lambda-Fe2W was studied in r²SCAN, where its density of states within about 0.4 eV of the Fermi level equals 0.920 states/eV per atom, its spin polarisation near the Fermi level equals -5.78 % and its largest spin moment on one atom equals 2.468 μB.